Simulation summary

| Formula | Space group | Functional | Remark | Highest zone-center phonon frequency [cm⁻¹] |
|---|---|---|---|---|
| LuIn3GaN5 | R3m | r²SCAN | without LO-TO splitting | 672 |